free-standing SnO2 in the rutile structure (P42/mnm, (101) slab, thickness = 10 cation layers), without adsorbed species; r2SCAN+rVV10 (remark: not checked against measurements; the k-mesh can miss a band edge); mean ionization potential (IP) of the top and bottom surfaces 7.53 eV; average electron affinity (EA) of the top and bottom surfaces 6.16 eV; calculated energy gap (counting any surface states) 1.37 eV
amorphous phase of In-Ga-Zn-O with 3:1:1 cation stoichiometry, In atom (bonded to 5 O at 2.12 to 2.17 Å), undefected host, quenched structure no. 3; LAK on r2SCAN geometries (remark: such values missed their lab check, which had only other elements; a learned potential made the glass); ¹¹⁵In nuclear quadrupole coupling constant (C_Q) 222 MHz
pristine (111) face of Cu2O, ordered monolayer of the phosphonic acid C12H11O3P (R-PO(OH)2 → RPO3H* + H*, R = biphenyl-4-yl, H* on a surface anion), grafting density 4.84 molecules/nm², 3 per simulation cell; r2SCAN+rVV10 on rev-vdW-DF2 geometries (remark: this kind of calculation missed its lab check; such changes were mostly too negative; a non-stoichiometric surface may be more stable; not every molecule is bonded to the surface; protons moved, so the layer isn't quite the equation's product; includes a rearrangement of the surface); coating-induced vacuum level shift without band bending -1.51 eV
amorphous InGaZnO4 of low density (5.53 g/cm³), Ga atom (bonded to 4 O; 3.02 Å from the defect) at interstitial H (charge +1; as a hydroxyl; nearest metals In at 2.5 Å, Zn at 2.6 Å, In at 2.6 Å, Zn at 2.7 Å and Ga at 2.9 Å); LAK on r2SCAN geometries (remark: such values missed their lab check; a learned potential made the glass; includes a lasting rearrangement of the glass); ⁷¹Ga quadrupole coupling constant (C_Q) 19.5 MHz
bare, unpassivated (100) TiN, surface Ti atom (bonded to H and 5 N; 0.1 Å above the adsorbate-free surface's top heavy atom) beside reacted HF (split into F (on Ti) and H (on Ti)), coverage 0.86 × 10¹⁴ cm⁻²; r2SCAN ΔSCF on r2SCAN+rVV10 geometries (remark: its lab check passed, but had no case like this; its calibration, in a metal, may not carry over; other products may be lower); BE(Ti 2p3/2) relative to the Fermi edge with single-line experimental calibration 455.03 eV
Cl-terminated Ge(100)-(2×1) (one Cl per dimer atom), etch step (*Ge)2(*GeCl)GeCl + H2O(g) + H2O(g) → (*Ge)2(*GeCl)Ge(OH) + HCl(g) + H2O(g) (H2O replacing Cl, with a second H2O as the proton's relay), lateral cell size: 1.28 nm²; transition-state theory on rev-vdW-DF2//r2SCAN+rVV10 (remark: r2SCAN+rVV10 missed its lab check on barriers; a higher saddle may lie on the way; a lower path may exist; the products lie above the transition state; the saddle may be that of another motion); log10 of the elementary-step rate constant in s⁻¹ from the adsorbed state at T = 25 °C -2.6; log10 of the elementary-step rate constant in s⁻¹ from the adsorbed state at T = 250 °C 3.3; log10 of the elementary-step rate constant in s⁻¹ from the adsorbed state at T = 600 °C 6.4
amorphous Si3N4 with surface densities of 4.3 NH2 and 4.3 NH per nm², reaction N-H* + HfCp2Me2 → N-Hf(C5H5)2Me* + CH4 (HfCp2Me2 = bis(cyclopentadienyl)dimethylhafnium) at a full inhibitor layer of acetic acid (bound by AcOH + NH2* → C2H3O2* + NH3; 4.3 per nm²), less one molecule per cell,, 10 Pa gas pressure, 1.16 nm² cell; transition-state theory on optB88-vdW//r2SCAN+rVV10 (remark: not checked against measurements; its edge-sharing tetrahedra may be unusually reactive; one patch of a glass that a learned potential made; the slab has a lower form; with estimated vibrations); log10 of the site-normalized net reaction rate in s⁻¹ at 150 °C, with competing channels neglected -10.0; log10 of the site-normalized net reaction rate in s⁻¹ at 250 °C, with competing channels neglected -8.7; log10 of the site-normalized net reaction rate in s⁻¹ at 350 °C, with competing channels neglected -7.9
amorphous In-Ga-Zn oxide (In:Ga:Zn = 4:2:3), Zn atom (neighbours O at 1.92, 1.97 and 2.04 Å; H at 1.74 Å; nearest metal Zn at 3.02 Å; 1.74 Å from the defect) at an O vacancy holding one H (charge -1; as H on metal; the missing O was bonded to 2 In and 2 Zn; nearest metals Zn at 1.8 Å, Zn at 1.9 Å, In at 2.1 Å, In at 2.5 Å and Zn at 3.6 Å); r2SCAN ΔSCF (remark: not checked against measurements; a learned potential made the glass; it may ionize in a larger cell; metals trap two of the electrons, and in HSE06 such forms are almost never as stable as charge +1; without the cell's charged background, about 0.2 eV higher per unit of positive charge); ΔE_B(Zn 2p) with respect to the pristine-film Zn average 0.17 eV
HfO2:Si (Pca2₁, Si on 3.12% of cation sites), fully relaxed, one Hf31SiO64 special quasirandom structure (SQS), single-domain, x_1 along the long axis and x_3 along P, with P referenced to fluorite; DFT-PBEsol (remark: not checked against measurements); stiffness matrix element C44 85 GPa; stiffness matrix element C55 77 GPa; stiffness matrix element C66 117 GPa
alpha-quartz silicon dioxide, C_O-Ge_Si complex, charge -1, C1 symmetry, atom: the defect's C, with 1 Si and 1 Ge as neighbours; DFT-r2SCAN; maximum eigenvalue of the atom's 3×3 on-site Hessian block (all other atoms frozen) 40.7 eV/Å²; middle eigenvalue of the on-site force-constant matrix with all other atoms held fixed 12.2 eV/Å²; minimum principal value of the onsite force-constant tensor Φ_ii (all other atoms clamped) 3.67 eV/Å²
PZT 50/50 (Pb2ZrTiO6) [R3m, No. 160], point defect Ni_Pb, 3a site, CN = 9 (O), d_avg = 2.77 Å; DD-RSH-CAM (remark: this charge state isn't settled); nearest-neighbour Ni–O distance, charge state +1 1.85 Å; off-centre displacement of the Ni atom at charge +1 1.57 Å; nearest-neighbour Ni–O distance, charge state 0 1.98 Å; off-centre displacement of the Ni atom at charge 0 1.41 Å; nearest-neighbour Ni–O distance, charge state -2 2.06 Å; off-centre displacement of the Ni atom at charge -2 1.47 Å
amorphous phase of In-Ga-Zn-O with 4:1:1 cation stoichiometry, O atom (bonded to 2 In, 1 Ga and 1 Zn; 3.23 Å from the defect) at an O vacancy (charge 0; the missing O was bonded to 1 In and 2 Ga; nearest metals Ga at 1.4 Å, In at 1.9 Å, Ga at 2.0 Å, In at 3.5 Å and In at 3.6 Å); LAK on r2SCAN geometries (remark: such values missed their lab check; a learned potential made the glass); ¹⁷O quadrupolar coupling constant C_Q -3.39 MHz
BHBr* on W(110); rev-vdW-DF2 (remark: this method missed its lab check); formation energy relative to BH3(g), HBr(g) and H2(g) -3.24 eV
fluorite-type cobalt disilicide [Fm-3m, No. 225], point defect C_Si; RPBE (remark: not checked against measurements); relaxation volume ΔV_rel -6.6 Å3; dE_f/dε for biaxial strain in the (001) plane, tension positive 53 meV/%; strain derivative of the defect formation energy under uniaxial tension along [100] 16 meV/%
WN [Pm-3m], Ru on N's site; DFT-r2SCAN; q_Bader(Ru) 0.41 e; atomic magnetic moment of ruthenium 0.0 μ_B; relaxation volume ΔV_rel 6.5 Å3; minimum Ru-N distance 2.09 Å
w-Al0.917B0.083N with a 180° domain wall on (11-20), {11-20} inversion domain boundary, 240 sites, one random draw of the alloy disorder; PBEsol on r2SCAN+rVV10 geometries (remark: not checked against measurements); wall energy 304 mJ/m²; average barrier to domain-wall displacement by one step with the wall constrained to stay planar 252 mJ/m²
transition state for gas-phase ligand exchange between MoCl4 and Zn(C2H5)2 to give Mo(C2H5)Cl3 and Zn(C2H5)Cl, triplet channel; ωB97X-D3(BJ); Mo-Cl distance (breaking bond) 2.39 Å; Mayer bond order of the breaking Mo–Cl bond 0.74; Zn-C distance (breaking bond) 2.21 Å; Mayer bond order of the breaking Zn–C bond 0.35; incipient Mo–C bond distance 2.28 Å; Mayer bond order of the incipient Mo···C bond 0.72
a-HfO2 with a surface OH coverage of 6.7 per nm², reaction O-[C4H12NSi]* + Ru(EtCp)2 → O-Ru(EtCp)* + [C4H12NSi]EtCp (Ru(EtCp)2 = bis(ethylcyclopentadienyl)ruthenium) at a full inhibitor layer of bis(dimethylamino)dimethylsilane (bound by SiMe2(NMe2)2 + H* → SiC4H12N* + C2H7N; 1.7 per nm²), 10 Pa gas pressure, 1.19 nm² cell; transition-state theory on HSE06-D3(BJ)//r2SCAN+rVV10 (remark: not checked against measurements; from a constrained structure, not a true saddle; one patch of a glass that a learned potential made; the final products' energy is unknown; with estimated vibrations); log10 of the site-normalized net reaction rate in s⁻¹ at 150 °C, with competing channels neglected -57.8; log10 of the site-normalized net reaction rate in s⁻¹ at 250 °C, with competing channels neglected -47.1; log10 of the site-normalized net reaction rate in s⁻¹ at 350 °C, with competing channels neglected -39.8
indium zinc oxide (amorphous, 1 In per 3 Zn), In atom (with a share of the trapped electrons; neighbours O at 2.20, 2.21, 2.32 and 2.32 Å; nearest metal Zn at 2.87 Å; 1.9 Å from the defect) at an O vacancy (charge 0; the missing O was bonded to 1 In and 3 Zn; nearest metals Zn at 1.7 Å, In at 1.9 Å, Zn at 1.9 Å, Zn at 2.2 Å and Zn at 3.0 Å); LAK on r2SCAN geometries (remark: such values missed their lab check, which had only other elements; a learned potential made the glass; it may ionize in a larger cell); ¹¹⁵In nuclear quadrupole coupling constant (C_Q) -226 MHz; asymmetry parameter η of the electric field gradient tensor 0.70
indium zinc oxide (amorphous, 1 In per 1 Zn), In atom (neighbours O at 2.14, 2.22, 2.23, 2.24, 2.26 and 2.29 Å; nearest metal Zn at 2.91 Å; 4.82 Å from the defect) at an O vacancy (charge +1; the missing O was bonded to 1 In and 2 Zn; nearest metals Zn at 1.7 Å, Zn at 1.9 Å, In at 2.4 Å, In at 3.4 Å and Zn at 3.6 Å); HSE06 on r2SCAN geometries (remark: a learned potential made the glass; it may ionize in a larger cell; this form is never the stable one in HSE06); s-like net spin within the atom's PAW radius 0.004 electrons; on-site p spin magnetisation within the PAW radius 0.000 electrons; d-orbital spin population in the atom's PAW sphere 0.000 electrons
gaseous InMe2Cl⁻, doublet, anion of: chlorodimethylindium; ωB97X-D3(BJ); ZPVE 1.913 eV
bare Ir(111), C atom (in C4H13NSi2; bonded to 3 H and Si; one of 4 alike) of reacted SiMe3(NHSiMe3) (split into C4H13NSi2 (on Ir) and 2 × CH3 (on Ir)), coverage 0.98 per nm²; r2SCAN on r2SCAN+rVV10 geometries (remark: other products may be lower; a charge-transfer final state, so the main line may lie higher); atoms-in-molecules (AIM) charge on C with the core vacancy present and its charge counted -1.35 e; ΔN_Bader of the adsorbate (core-hole state minus ground state, overestimates charge transfer) 0.81
tantalum metal (Ta) [Im-3m, No. 229], (112)[-1-11] shear with a fixed superimposed hydrostatic pressure of 8 GPa, other stresses relaxed to their hydrostatic values, stress and strain in excess of the hydrostatic preload; RPBE (remark: not checked against measurements; in r2SCAN an instability sets in before the peak); theoretical strength in shear τ_th (first local maximum of the Cauchy stress) 6.86 GPa; engineering shear strain at peak shear stress 19.4 %
cobalt (Co) [P6_3/mmc, No. 194], isolated 1.78 nm thick (0001) slab, 9 monolayers; DFT-PBEsol (remark: not checked against measurements); E − E_bulk per atom at 0 K 0.183 eV atom⁻¹; effective surface energy γ_eff at 0 K (excess energy per nominal area) 2.53 J/m²